* GaN grown in a hydrogen ambient (10^0 bar, 1050 °C, anion share 1) with Mg at a doping level of 10^17.85 cm⁻³ and given a post-growth anneal at 1050 °C: r2SCAN (remark: hydrogen from H2 or its compound with the anion, whichever gives it the lower chemical potential) Fermi level at 300 K 0.178 eV, acceptor level 0.218 eV